Calculated properties

binary-encounter-Bethe (BEB) theory on Hartree-Fock orbitals with an ωB97M-V threshold gives gaseous Mg(NHMe)(NEtMe) (name: (ethylmethylamido)(methylamido)magnesium) (remark: not checked against measurements) a k_ion (Maxwellian electrons, kBT = 2 eV) of 9.7e-16 m³/s, a k_ion (Maxwellian electrons, kBT = 3 eV) of 5.6e-15 m³/s, a k_ion (Maxwellian electrons, kBT = 5 eV) of 3e-14 m³/s and a k_ion (Maxwellian electrons, kBT = 10 eV) of 1.4e-13 m³/s.
binary-encounter-Bethe (BEB) theory on G0W0 levels//ωB97X-D3(BJ) gives gaseous AlMe(acac) (name: (acetylacetonato)(methyl)aluminium) (remark: not checked against measurements) a k_ion (Maxwellian electrons, kBT = 2 eV) of 1.3e-15 m³/s, a k_ion (Maxwellian electrons, kBT = 3 eV) of 7e-15 m³/s, a k_ion (Maxwellian electrons, kBT = 5 eV) of 3.5e-14 m³/s and a k_ion (Maxwellian electrons, kBT = 10 eV) of 1.6e-13 m³/s.
binary-encounter-Bethe (BEB) theory on G0W0 levels//ωB97X-D3(BJ) predicts that gaseous InMe3(OMe2) (name: (dimethyl ether)trimethylindium) (remark: not checked against measurements) has a k_ion (Maxwellian electrons, kBT = 2 eV) of 7.1e-16 m³/s, a k_ion (Maxwellian electrons, kBT = 3 eV) of 5.1e-15 m³/s, a k_ion (Maxwellian electrons, kBT = 5 eV) of 3.1e-14 m³/s and a k_ion (Maxwellian electrons, kBT = 10 eV) of 1.6e-13 m³/s.
binary-encounter-Bethe (BEB) theory on Hartree-Fock orbitals with an ωB97M-V threshold gives gaseous FeCpEt(CO)2 (name: dicarbonyl(cyclopentadienyl)(ethyl)iron) (remark: not checked against measurements) a k_ion (Maxwellian electrons, kBT = 2 eV) of 7.8e-16 m³/s, a k_ion (Maxwellian electrons, kBT = 3 eV) of 5.1e-15 m³/s, a k_ion (Maxwellian electrons, kBT = 5 eV) of 2.9e-14 m³/s and a k_ion (Maxwellian electrons, kBT = 10 eV) of 1.5e-13 m³/s.
binary-encounter-Bethe (BEB) theory on G0W0 levels//ωB97X-D3(BJ) gives gaseous MeCp (name: methylcyclopentadienyl radical) (remark: not checked against measurements) a k_ion (Maxwellian electrons, kBT = 2 eV) of 6.5e-16 m³/s, a k_ion (Maxwellian electrons, kBT = 3 eV) of 4.1e-15 m³/s, a k_ion (Maxwellian electrons, kBT = 5 eV) of 2.3e-14 m³/s and a k_ion (Maxwellian electrons, kBT = 10 eV) of 1.1e-13 m³/s.
binary-encounter-Bethe (BEB) theory on G0W0 levels//ωB97X-D3(BJ) gives gaseous Y(EtCp)3 (name: tris(ethylcyclopentadienyl)yttrium) (remark: not checked against measurements) a k_ion (Maxwellian electrons, kBT = 2 eV) of 3.1e-15 m³/s, a k_ion (Maxwellian electrons, kBT = 3 eV) of 1.9e-14 m³/s, a k_ion (Maxwellian electrons, kBT = 5 eV) of 9.9e-14 m³/s and a k_ion (Maxwellian electrons, kBT = 10 eV) of 4.5e-13 m³/s.
binary-encounter-Bethe (BEB) theory on G0W0 levels//ωB97X-D3(BJ) predicts that gaseous GaH(NH2)2 (name: diamidohydridogallium) (remark: not checked against measurements) has a k_ion (Maxwellian electrons, kBT = 2 eV) of 3e-16 m³/s, a k_ion (Maxwellian electrons, kBT = 3 eV) of 2.2e-15 m³/s, a k_ion (Maxwellian electrons, kBT = 5 eV) of 1.3e-14 m³/s and a k_ion (Maxwellian electrons, kBT = 10 eV) of 6.5e-14 m³/s.
binary-encounter-Bethe (BEB) theory on G0W0 levels//ωB97X-D3(BJ) predicts that gaseous AlMe2I (name: iododimethylaluminium) (remark: not checked against measurements) has a k_ion (Maxwellian electrons, kBT = 2 eV) of 6.1e-16 m³/s, a k_ion (Maxwellian electrons, kBT = 3 eV) of 4.6e-15 m³/s, a k_ion (Maxwellian electrons, kBT = 5 eV) of 2.7e-14 m³/s and a k_ion (Maxwellian electrons, kBT = 10 eV) of 1.3e-13 m³/s.
binary-encounter-Bethe (BEB) theory on G0W0 levels//ωB97X-D3(BJ) predicts that gaseous TaCl4(NEt2) (name: tetrachloro(diethylamido)tantalum) (remark: not checked against measurements) has a k_ion (Maxwellian electrons, kBT = 2 eV) of 6.3e-16 m³/s, a k_ion (Maxwellian electrons, kBT = 3 eV) of 5.9e-15 m³/s, a k_ion (Maxwellian electrons, kBT = 5 eV) of 4.2e-14 m³/s and a k_ion (Maxwellian electrons, kBT = 10 eV) of 2.2e-13 m³/s.
binary-encounter-Bethe (BEB) theory on Hartree-Fock orbitals with an ωB97M-V threshold gives gaseous SbMe2(NiPr2) (name: (diisopropylamido)dimethylantimony) (remark: not checked against measurements) a k_ion (Maxwellian electrons, kBT = 2 eV) of 1.1e-15 m³/s, a k_ion (Maxwellian electrons, kBT = 3 eV) of 7.2e-15 m³/s, a k_ion (Maxwellian electrons, kBT = 5 eV) of 4.1e-14 m³/s and a k_ion (Maxwellian electrons, kBT = 10 eV) of 2e-13 m³/s.
binary-encounter-Bethe (BEB) theory on G0W0 levels//ωB97X-D3(BJ) predicts that gaseous PdF4 (name: palladium tetrafluoride) (remark: not checked against measurements) has a k_ion (Maxwellian electrons, kBT = 2 eV) of 3e-17 m³/s, a k_ion (Maxwellian electrons, kBT = 3 eV) of 4.9e-16 m³/s, a k_ion (Maxwellian electrons, kBT = 5 eV) of 5.4e-15 m³/s and a k_ion (Maxwellian electrons, kBT = 10 eV) of 4.1e-14 m³/s.
binary-encounter-Bethe (BEB) theory on G0W0 levels//ωB97X-D3(BJ) predicts that gaseous TaCl5 (name: tantalum pentachloride) (remark: not checked against measurements) has a k_ion (Maxwellian electrons, kBT = 2 eV) of 3.4e-16 m³/s, a k_ion (Maxwellian electrons, kBT = 3 eV) of 3.5e-15 m³/s, a k_ion (Maxwellian electrons, kBT = 5 eV) of 2.6e-14 m³/s and a k_ion (Maxwellian electrons, kBT = 10 eV) of 1.5e-13 m³/s.
binary-encounter-Bethe (BEB) theory on Hartree-Fock orbitals with an ωB97M-V threshold gives gaseous V(NtBu)F3 (name: (tert-butylimido)trifluorovanadium) (remark: not checked against measurements; its ionization threshold is unsure) a k_ion (Maxwellian electrons, kBT = 2 eV) of 1.4e-16 m³/s, a k_ion (Maxwellian electrons, kBT = 3 eV) of 1.5e-15 m³/s, a k_ion (Maxwellian electrons, kBT = 5 eV) of 1.3e-14 m³/s and a k_ion (Maxwellian electrons, kBT = 10 eV) of 8.5e-14 m³/s.
binary-encounter-Bethe (BEB) theory on G0W0 levels//ωB97X-D3(BJ) gives gaseous Ta(OEt)3 (name: triethoxotantalum) (remark: not checked against measurements) a k_ion (Maxwellian electrons, kBT = 2 eV) of 3.5e-15 m³/s, a k_ion (Maxwellian electrons, kBT = 3 eV) of 1.4e-14 m³/s, a k_ion (Maxwellian electrons, kBT = 5 eV) of 5.7e-14 m³/s and a k_ion (Maxwellian electrons, kBT = 10 eV) of 2.3e-13 m³/s.
binary-encounter-Bethe (BEB) theory on G0W0 levels//ωB97X-D3(BJ) gives gaseous AlCl(SMe) (name: chloro(methanethiolato)aluminium) (remark: not checked against measurements) a k_ion (Maxwellian electrons, kBT = 2 eV) of 6.1e-16 m³/s, a k_ion (Maxwellian electrons, kBT = 3 eV) of 4.3e-15 m³/s, a k_ion (Maxwellian electrons, kBT = 5 eV) of 2.5e-14 m³/s and a k_ion (Maxwellian electrons, kBT = 10 eV) of 1.1e-13 m³/s.
binary-encounter-Bethe (BEB) theory on G0W0 levels//ωB97X-D3(BJ) gives gaseous NbOF (name: fluorooxoniobium) (remark: not checked against measurements) a k_ion (Maxwellian electrons, kBT = 2 eV) of 4.3e-16 m³/s, a k_ion (Maxwellian electrons, kBT = 3 eV) of 2.6e-15 m³/s, a k_ion (Maxwellian electrons, kBT = 5 eV) of 1.3e-14 m³/s and a k_ion (Maxwellian electrons, kBT = 10 eV) of 5.9e-14 m³/s.
binary-encounter-Bethe (BEB) theory on G0W0 levels//ωB97X-D3(BJ) predicts that gaseous Si2H5 (name: disilanyl radical) (remark: not checked against measurements) has a k_ion (Maxwellian electrons, kBT = 2 eV) of 4.1e-16 m³/s, a k_ion (Maxwellian electrons, kBT = 3 eV) of 2.9e-15 m³/s, a k_ion (Maxwellian electrons, kBT = 5 eV) of 1.7e-14 m³/s and a k_ion (Maxwellian electrons, kBT = 10 eV) of 8e-14 m³/s.
binary-encounter-Bethe (BEB) theory on G0W0 levels//ωB97X-D3(BJ) gives gaseous Se(tBu)Cl (name: (tert-butyl)chloroselenium) (remark: not checked against measurements) a k_ion (Maxwellian electrons, kBT = 2 eV) of 6.3e-16 m³/s, a k_ion (Maxwellian electrons, kBT = 3 eV) of 4.7e-15 m³/s, a k_ion (Maxwellian electrons, kBT = 5 eV) of 2.9e-14 m³/s and a k_ion (Maxwellian electrons, kBT = 10 eV) of 1.4e-13 m³/s.
binary-encounter-Bethe (BEB) theory on G0W0 levels//ωB97X-D3(BJ) gives gaseous SiMe3(NHMe) (name: trimethyl(methylamino)silane) (remark: not checked against measurements) a k_ion (Maxwellian electrons, kBT = 2 eV) of 4.5e-16 m³/s, a k_ion (Maxwellian electrons, kBT = 3 eV) of 3.7e-15 m³/s, a k_ion (Maxwellian electrons, kBT = 5 eV) of 2.5e-14 m³/s and a k_ion (Maxwellian electrons, kBT = 10 eV) of 1.3e-13 m³/s.
binary-encounter-Bethe (BEB) theory on G0W0 levels//ωB97X-D3(BJ) predicts that gaseous MnBr(CO) (name: bromo(carbonyl)manganese) (remark: not checked against measurements) has a k_ion (Maxwellian electrons, kBT = 2 eV) of 4.9e-16 m³/s, a k_ion (Maxwellian electrons, kBT = 3 eV) of 3.3e-15 m³/s, a k_ion (Maxwellian electrons, kBT = 5 eV) of 1.8e-14 m³/s and a k_ion (Maxwellian electrons, kBT = 10 eV) of 8.3e-14 m³/s.
binary-encounter-Bethe (BEB) theory on G0W0 levels//ωB97X-D3(BJ) predicts that gaseous GeMe2 (name: dimethylgermanium) (remark: not checked against measurements; a structure keeps a stray imaginary mode) has a k_ion (Maxwellian electrons, kBT = 2 eV) of 5.9e-16 m³/s, a k_ion (Maxwellian electrons, kBT = 3 eV) of 3.7e-15 m³/s, a k_ion (Maxwellian electrons, kBT = 5 eV) of 2e-14 m³/s and a k_ion (Maxwellian electrons, kBT = 10 eV) of 8.8e-14 m³/s.
binary-encounter-Bethe (BEB) theory on G0W0 levels//ωB97X-D3(BJ) predicts that gaseous TaClBr4 (name: tetrabromochlorotantalum) (remark: not checked against measurements) has a k_ion (Maxwellian electrons, kBT = 2 eV) of 7.1e-16 m³/s, a k_ion (Maxwellian electrons, kBT = 3 eV) of 6.2e-15 m³/s, a k_ion (Maxwellian electrons, kBT = 5 eV) of 4e-14 m³/s and a k_ion (Maxwellian electrons, kBT = 10 eV) of 2e-13 m³/s.
binary-encounter-Bethe (BEB) theory on G0W0 levels//ωB97X-D3(BJ) predicts that gaseous (SiMe2OMe)2O (name: 1,3-dimethoxytetramethyldisiloxane) (remark: not checked against measurements) has a k_ion (Maxwellian electrons, kBT = 2 eV) of 4.5e-16 m³/s, a k_ion (Maxwellian electrons, kBT = 3 eV) of 4.4e-15 m³/s, a k_ion (Maxwellian electrons, kBT = 5 eV) of 3.3e-14 m³/s and a k_ion (Maxwellian electrons, kBT = 10 eV) of 1.9e-13 m³/s.
binary-encounter-Bethe (BEB) theory on G0W0 levels//ωB97X-D3(BJ) predicts that gaseous Ti(SiH3)Cl3 (name: trichloro(silyl)titanium) (remark: not checked against measurements) has a k_ion (Maxwellian electrons, kBT = 2 eV) of 3.5e-16 m³/s, a k_ion (Maxwellian electrons, kBT = 3 eV) of 3.4e-15 m³/s, a k_ion (Maxwellian electrons, kBT = 5 eV) of 2.5e-14 m³/s and a k_ion (Maxwellian electrons, kBT = 10 eV) of 1.3e-13 m³/s.
binary-encounter-Bethe (BEB) theory on G0W0 levels//ωB97X-D3(BJ) predicts that gaseous WF2Cl3 (name: trichlorodifluorotungsten) (remark: not checked against measurements) has a k_ion (Maxwellian electrons, kBT = 2 eV) of 2.7e-16 m³/s, a k_ion (Maxwellian electrons, kBT = 3 eV) of 2.6e-15 m³/s, a k_ion (Maxwellian electrons, kBT = 5 eV) of 1.9e-14 m³/s and a k_ion (Maxwellian electrons, kBT = 10 eV) of 1.1e-13 m³/s.
binary-encounter-Bethe (BEB) theory on G0W0 levels//ωB97X-D3(BJ) gives gaseous Mo(allyl) (name: (allyl)molybdenum) (remark: not checked against measurements) a k_ion (Maxwellian electrons, kBT = 2 eV) of 2.3e-15 m³/s, a k_ion (Maxwellian electrons, kBT = 3 eV) of 1.1e-14 m³/s, a k_ion (Maxwellian electrons, kBT = 5 eV) of 4.5e-14 m³/s and a k_ion (Maxwellian electrons, kBT = 10 eV) of 1.6e-13 m³/s.
binary-encounter-Bethe (BEB) theory on Hartree-Fock orbitals with an ωB97M-V threshold predicts that gaseous Cr(CO)5(CNMe) (name: pentacarbonyl(methyl isocyanide)chromium) (remark: not checked against measurements; its ionization threshold is unsure) has a k_ion (Maxwellian electrons, kBT = 2 eV) of 8e-16 m³/s, a k_ion (Maxwellian electrons, kBT = 3 eV) of 4.4e-15 m³/s, a k_ion (Maxwellian electrons, kBT = 5 eV) of 2.4e-14 m³/s and a k_ion (Maxwellian electrons, kBT = 10 eV) of 1.3e-13 m³/s.
binary-encounter-Bethe (BEB) theory on G0W0 levels//ωB97X-D3(BJ) gives gaseous PbCl4 (name: lead tetrachloride) (remark: not checked against measurements; too low, as an outer core shell is left out) a k_ion (Maxwellian electrons, kBT = 2 eV) of 2.5e-16 m³/s, a k_ion (Maxwellian electrons, kBT = 3 eV) of 2.7e-15 m³/s, a k_ion (Maxwellian electrons, kBT = 5 eV) of 2.1e-14 m³/s and a k_ion (Maxwellian electrons, kBT = 10 eV) of 1.2e-13 m³/s.
binary-encounter-Bethe (BEB) theory on G0W0 levels//ωB97X-D3(BJ) gives gaseous Ru(allyl)Cl(CO)3 (name: (allyl)tricarbonylchlororuthenium) (remark: not checked against measurements) a k_ion (Maxwellian electrons, kBT = 2 eV) of 7.7e-16 m³/s, a k_ion (Maxwellian electrons, kBT = 3 eV) of 5.7e-15 m³/s, a k_ion (Maxwellian electrons, kBT = 5 eV) of 3.5e-14 m³/s and a k_ion (Maxwellian electrons, kBT = 10 eV) of 1.8e-13 m³/s.
binary-encounter-Bethe (BEB) theory on G0W0 levels//ωB97X-D3(BJ) predicts that gaseous TMCTS (name: 2,4,6,8-tetramethylcyclotetrasiloxane) (remark: not checked against measurements) has a k_ion (Maxwellian electrons, kBT = 2 eV) of 4.3e-16 m³/s, a k_ion (Maxwellian electrons, kBT = 3 eV) of 4.4e-15 m³/s, a k_ion (Maxwellian electrons, kBT = 5 eV) of 3.4e-14 m³/s and a k_ion (Maxwellian electrons, kBT = 10 eV) of 2e-13 m³/s.
binary-encounter-Bethe (BEB) theory on G0W0 levels//ωB97X-D3(BJ) predicts that gaseous ScH(NMe2)2 (name: bis(dimethylamido)hydridoscandium) (remark: not checked against measurements) has a k_ion (Maxwellian electrons, kBT = 2 eV) of 1e-15 m³/s, a k_ion (Maxwellian electrons, kBT = 3 eV) of 6.6e-15 m³/s, a k_ion (Maxwellian electrons, kBT = 5 eV) of 3.6e-14 m³/s and a k_ion (Maxwellian electrons, kBT = 10 eV) of 1.7e-13 m³/s.
binary-encounter-Bethe (BEB) theory on G0W0 levels//ωB97X-D3(BJ) gives gaseous BMe (name: methylboron) (remark: not checked against measurements) a k_ion (Maxwellian electrons, kBT = 2 eV) of 2.8e-16 m³/s, a k_ion (Maxwellian electrons, kBT = 3 eV) of 1.8e-15 m³/s, a k_ion (Maxwellian electrons, kBT = 5 eV) of 9.5e-15 m³/s and a k_ion (Maxwellian electrons, kBT = 10 eV) of 4.3e-14 m³/s.